r²SCAN + SOC run on CaPO₃F·2H₂O [P1̄], electrons in the conduction band finished: absolute Seebeck coefficient S(T = 600 K) at doping level N = 1e+18 cm⁻³ = -502 uV/K, absolute Seebeck coefficient S(T = 600 K) at doping level N = 1e+19 cm⁻³ = -306 uV/K, absolute Seebeck coefficient S(T = 600 K) at doping level N = 1e+20 cm⁻³ = -130 uV/K
r2SCAN meta-GGA run on calcium magnesium tin oxide (CaMgSnO₄) [Imma], temp. 300 K finished: lattice contribution to the thermal conductivity along a within one grain of size 100 nm = 4.3 W/(m·K), intragrain lattice thermal conductivity along b for a grain size of 100 nm = 7.3 W/(m·K), lattice thermal conductivity along the c axis within a single 100 nm grain = 4.5 W/(m·K)
r2SCAN meta-GGA run on CaB4O7 [Pmn21] finished: 1D u_rms(Ca) at 298 K = 0.094 angstrom, 1D u_rms(B) at 298 K = 0.058 angstrom, 1D u_rms(O) at 298 K = 0.063 angstrom
r²SCAN+U run on Cu3Fe4V6O24 [P1] (remark: without LO-TO splitting) finished: highest optical phonon frequency at Γ = 974 1/cm
r2SCAN meta-GGA run on As₂O₅ [P4₁2₁2], temp. 300 K finished: lattice contribution to the thermal conductivity along a within one grain of size 100 nm = 2.5 W/(m·K), intragrain lattice thermal conductivity along b for a grain size of 100 nm = 2.5 W/(m·K), lattice thermal conductivity along the c axis within a single 100 nm grain = 6.8 W/(m·K)
r²SCAN+rVV10 run on Tl₂SiSe₃ [P1̄] finished: 1D u_rms(Tl) at 298 K = 0.199 angstrom, 1D u_rms(Si) at 298 K = 0.138 angstrom, 1D u_rms(Se) at 298 K = 0.163 angstrom
r2SCAN meta-GGA run on gold indium sulfide (AuInS) [P2₁/c] finished: largest ωLO among the polar modes = 306 1/cm
r²SCAN+U run on Ni4Nb2O9 [Pbcn] finished: 1D u_rms(Ni) at 298 K = 0.067 angstrom, 1D u_rms(Nb) at 298 K = 0.058 angstrom, 1D u_rms(O) at 298 K = 0.074 angstrom
HSE06 + SOC run on Sr3CaPtO6 [R-3c], holes (remark: The holes are so heavy that they may hop rather than move in bands, which the calculation assumes) finished: absolute Seebeck coefficient S(T = 300 K) at doping level N = 1e+18 cm⁻³ = 733 uV/K, absolute Seebeck coefficient S(T = 300 K) at doping level N = 1e+19 cm⁻³ = 535 uV/K, absolute Seebeck coefficient S(T = 300 K) at doping level N = 1e+20 cm⁻³ = 338 uV/K, absolute Seebeck coefficient S(T = 300 K) at doping level N = 1e+21 cm⁻³ = 149 uV/K
r2SCAN meta-GGA run on Al₉Si₂O₁₉B [Cm] finished: largest linear electro-optic coefficient = 0.54 pm/V, largest product of the cubed refractive index and the Pockels coefficient = 2.40 pm/V, highest n³r normalized by the relative permittivity in the field direction = 0.33 pm/V
DFT (PBEsol) run on GdRh3C [Pm-3m] finished: spin-resolved plasma frequency ωp (each spin) = 1.6 eV, N(EF) per spin = 0.058 per eV per atom, spin-resolved e–ph coupling parameter, either spin = 0.15, transport electron-phonon coupling constant for each spin channel = 0.12
r2SCAN meta-GGA run on manganese germanide (Mn₂Ge) [P6₃/mmc], Mn 2p, reference: ferromagnetic MnP, in space group 62 finished: Fermi-referenced EB = 638.58 eV, core-electron binding energy shift (ΔCEBE) = -0.12 eV, core-level shift in the initial-state approximation = -0.43 eV, final-state contribution to the CLS = 0.31 eV
r2SCAN meta-GGA run on rubidium nickel sulfide (Rb₂Ni₃S₄) [Fmmm] finished: average on-site force constant of Rb = 28 N/m, average on-site force constant of Ni = 186 N/m, average on-site force constant of S = 145 N/m
r²SCAN+rVV10 and HSE06 run on C₃H₁₀Mn₂N₂Se₂ [Cmc2₁] finished: position of the strongest infrared absorption band = 3371 1/cm, band strength A of the most intense IR absorption = 738 km/mol, sum of infrared (IR) band intensities = 4452 km/mol, largest ωLO among the polar modes = 3378 1/cm
HSE06 + SOC run on TaBaO₂N [P4/mmm] finished: S (undoped, τ ∝ 1/DOS, 900 K) = -500 uV/K
r²SCAN and r²SCAN+rVV10 run on indium sulfide (In₂S₃) [Cmc2₁] (remark: signs depend on the cell's orientation) finished: electronic contribution to the Pockels coefficient r23 = 0.97 pm/V, electronic contribution to the Pockels coefficient r33 = -0.67 pm/V, electronic contribution to the Pockels coefficient r42 = 0.76 pm/V, electronic contribution to the Pockels coefficient r51 = 0.05 pm/V, electronic contribution to the Pockels coefficient r13 = 0.05 pm/V
r²SCAN+rVV10 run on potassium samarium selenide (KSmSe₂) [R3̄m] finished: rms displacement of K along c at 298 K = 0.116 angstrom, square root of the mean-square displacement (MSD) of K along an axis normal to c at 298 K = 0.131 angstrom, rms displacement of Sm along c at 298 K = 0.103 angstrom, square root of the mean-square displacement (MSD) of Sm along an axis normal to c at 298 K = 0.088 angstrom, rms displacement of Se along c at 298 K = 0.098 angstrom, square root of the mean-square displacement (MSD) of Se along an axis normal to c at 298 K = 0.096 angstrom
r²SCAN+U run on LaCrTeO6 [P-31c] finished: specific heat c at room temperature = 0.403 J/g·K
r²SCAN+rVV10 run on ZrW2O8 [C2/m], at 300 K finished: lattice component of thermal conductivity (κl) = 3.3 W/(m·K), isotopically pure lattice thermal conductivity = 3.3 W/(m·K), lattice thermal conductivity κL for 100 nm grains = 2.6 W/(m·K), lattice heat diffusivity = 1.5 mm²/s, heat capacity at constant volume (Cv) = 2.15 MJ/(m³ K), heat-capacity-weighted mean anharmonic linewidth relative to frequency (%) = 3.9 [measured: ZrW2O8 (P213): thermal conductivity = 0.8 W/(m K) (298 K)]
r2SCAN meta-GGA run on LiNbO3-type OsLiO₃, temp. 300 K finished: lattice component of thermal conductivity (κl) = 18 W/(m·K), isotopically pure lattice thermal conductivity = 18 W/(m·K), lattice thermal conductivity κL for 100 nm grains = 10 W/(m·K), lattice heat diffusivity = 5.8 mm²/s, heat capacity at constant volume (Cv) = 3.14 MJ/(m³ K), heat-capacity-weighted mean anharmonic linewidth relative to frequency (%) = 1.4
r²SCAN + SOC run on SnCdCu₂Te₂Se₂ [Fmm2] (remark: The undoped crystal's own electrons and holes change the coefficient by 10 μV/K or more up to 10¹⁹ per cm³ at 300 K, up to 10²⁰ at 600 K and up to 10²⁰ at 900 K, and the second set's often at heavier doping and lower temperature too. Those values, of which some even have their sign reversed, hang on the overlap, and on giving electrons and holes the same relaxation time. r2SCAN can close a real gap. HSE06 gives these bands a gap of 0.39 eV) finished: undoped electrical conductivity over relaxation time along the a axis at room temperature = 1.8 ×10¹⁸ per Ω m s, undoped electrical conductivity over relaxation time along the a axis at 600 K = 4.1 ×10¹⁸ per Ω m s, undoped electrical conductivity over relaxation time along the a axis at 900 K = 7.3 ×10¹⁸ per Ω m s, undoped conductivity σ along lattice vector b divided by scattering time τ at room temperature = 1.4 ×10¹⁸ per Ω m s, undoped conductivity σ along lattice vector b divided by scattering time τ at 600 K = 3.0 ×10¹⁸ per Ω m s, undoped conductivity σ along lattice vector b divided by scattering time τ at 900 K = 5.2 ×10¹⁸ per Ω m s
r²SCAN+rVV10 run on NbAg₃Te₂Se₂ [Cmm2], temp. 600 K finished: lattice contribution to the thermal conductivity along a within one grain of size 100 nm = 0.58 W/(m·K), intragrain lattice thermal conductivity along b for a grain size of 100 nm = 0.62 W/(m·K), lattice thermal conductivity along the c axis within a single 100 nm grain = 0.60 W/(m·K)
HSE06 + SOC run on bismuth magnesium fluoride (Bi₂MgF₁₂) [P1̄], electrons in the conduction band finished: absolute Seebeck coefficient S(T = 300 K) at doping level N = 1e+18 cm⁻³ = -485 uV/K, absolute Seebeck coefficient S(T = 300 K) at doping level N = 1e+19 cm⁻³ = -290 uV/K, absolute Seebeck coefficient S(T = 300 K) at doping level N = 1e+20 cm⁻³ = -118 uV/K, absolute Seebeck coefficient S(T = 300 K) at doping level N = 1e+21 cm⁻³ = -29 uV/K
HSE06 hybrid DFT run on strontium erbium copper sulfide (SrErCuS₃) [Cmcm] finished: high-frequency dielectric constant ε∞ = 5.63, real part of the refractive index = 2.37, Δn = 0.147, below-gap reflectance = 0.166, clamped-ion polarisability = 18.6 Å³ per formula unit